Computed values

compound	case	theory	remark	initial-state Zn 1s core-level shift (CLS) from the mean Zn binding energy in the defect-free film [eV]	initial-state Zn 1s core-level shift (CLS) from the same atom's binding energy in the pristine structure [eV]
gallium zinc oxide (amorphous, 1 Ga per 5 Zn)	Zn atom (bonded to 3 O; to 4 O without the defect; 3.60 Å from the defect) at an O vacancy (charge +2; the missing O was bonded to 1 Ga and 3 Zn; nearest metals Zn at 2.0 Å, Zn at 2.4 Å, Zn at 2.6 Å, Ga at 2.6 Å and Zn at 3.0 Å)	DFT-r2SCAN	not checked against measurements; a learned potential made the glass; without the cell's charged background, about 0.2 eV higher per unit of positive charge; with the core hole its sign may differ	0.41	0.31
amorphous In-Zn oxide (In:Zn = 2:1)	Zn atom (bonded to 5 O; to 4 O without the defect; 2.50 Å from the defect) at interstitial H (charge -1; as a hydroxyl; nearest metals Zn at 2.5 Å, Zn at 2.7 Å, In at 2.7 Å, In at 3.0 Å and In at 3.0 Å)	DFT-r2SCAN	not checked against measurements; a learned potential made the glass; the structure isn't a minimum in HSE06; it may ionize in a larger cell; metals trap two of the electrons, and in HSE06 such forms are almost never as stable as charge +1; includes a lasting rearrangement of the glass; without the cell's charged background, about 0.2 eV higher per unit of positive charge; with the core hole its sign may differ	0.16	0.06
indium zinc oxide (amorphous, 1 In per 5 Zn)	Zn atom (with a share of the trapped electrons; neighbours O at 1.92, 2.01 and 2.01 Å; nearest metal In at 2.52 Å; 1.91 Å from the defect) at an O vacancy with one H 3.5 Å away (charge -1; as H on metal; the missing O was bonded to 1 In and 3 Zn; the metals nearest to the vacant site are In at 1.6 Å, Zn at 1.9 Å, Zn at 2.6 Å, Zn at 2.6 Å and Zn at 3.0 Å)	DFT-r2SCAN	not checked against measurements; a learned potential made the glass; metals trap two of the electrons, and in HSE06 such forms are almost never as stable as charge +1; includes a lasting rearrangement of the glass; without the cell's charged background, about 0.2 eV higher per unit of positive charge; with the core hole its sign may differ	0.94	0.76
gallium zinc oxide (amorphous, 5 Ga per 1 Zn)	Zn atom (bonded to 3 O; 3.90 Å from the defect) at an O vacancy (charge 0; the missing O was bonded to 3 Ga; nearest metals Ga at 1.4 Å, Ga at 1.6 Å, Ga at 2.6 Å, Ga at 3.3 Å and Ga at 3.3 Å)	DFT-r2SCAN	not checked against measurements; a learned potential made the glass; includes a lasting rearrangement of the glass; with the core hole its sign may differ	0.12	-0.09
amorphous In-Zn oxide (In:Zn = 1:2)	Zn atom (bonded to 5 O; 3.63 Å from the defect) at interstitial H (charge +1; as a hydroxyl; nearest metals Zn at 2.5 Å, In at 2.6 Å, Zn at 2.6 Å, Zn at 2.6 Å and In at 3.0 Å)	DFT-r2SCAN	not checked against measurements; a learned potential made the glass; includes a lasting rearrangement of the glass; without the cell's charged background, about 0.2 eV higher per unit of positive charge; with the core hole its sign may differ	0.15	-0.07